Computed values

Q: What does r2SCAN give for α-PbO2-type tin dioxide (space group Pbcn, no. 60) (uniaxial [100] strain of -2.25%, laterally clamped)?
A: The average nearest-neighbor distance is 2.020 Å, the d_min(Sn–first shell) is 2.020 Å and the distance from tin to the furthest atom in its first coordination sphere is 2.091 Å.

When SrO (Fm-3m) is measured, the smallest direct gap is 5.79 eV (NaCl type, single crystal, 2 K, direct gap at X point).
Q: What does GW (G0W0 from PBE) give for rock-salt strontium oxide (space group Fm-3m, no. 225)?
A: The calculated lowest direct bandgap is 5.034 eV.

Task: estimate the PBE result for Lu5Ni2Sb (space group I4/mcm, no. 140).
Answer: a 7.435 Å and unit-cell parameter c 13.17 Å

Task: estimate the PBEsol+D3(BJ) result for a 2D slab of Sb2SSeI2 (under an in-plane biaxial strain of -1.5%) (remark: doubtful).
Answer: electron effective mass 0.47 mₑ

Q: What does B3PW91 give for GaB3As3Sb (space group Pmm2, no. 25)?
A: The calculated electronic band gap is 1.35 eV.

Task: estimate the PBEsol result for ordered Cd0.5Zn0.5Ga2O4 (space group F-43m, no. 216).
Answer: ν_VRH 0.339, longitudinal sound speed in the polycrystalline material 6.465 km/s, polycrystalline shear wave velocity 3.195 km/s and θ_D^el 480.4 K

Q: What does mBJ give for Cu2FeGeS4 (space group Fmm2, no. 42)?
A: The magnetic moment is 0.00 Bohr magnetons per atom.

Task: estimate the PBE+U result for HgFeV3O10 (space group C2/m, no. 12).
Answer: volume 14.1 Å3/atom

Task: estimate the PBEsol result for CaTiMn4Si4 (space group C2/m, no. 12).
Answer: mean distance d_avg of the 16 nearest atoms from the Ti site 2.997 Å

Q: What does PBE give for ordered ZnSn0.5Ge0.5O3 (space group R3, no. 146)?
A: The a is 5.223 Å, the unit-cell parameter c is 13.77 Å, the density is 6.403 g/cm3 and the average nearest-neighbor distance is 1.968 Å.

Q: What does revPBE give for Na3As-type sodium antimonide?
A: The lowest ω_opt(Γ) (< 0 if imaginary) is 49.52 cm^-1.

Task: estimate the PET-OMat-S (machine-learned potential) result for CuAl7 (space group C2/m, no. 12) ((001) biaxial strain, ε = -1.2%).
Answer: volume 15.5 Å3/atom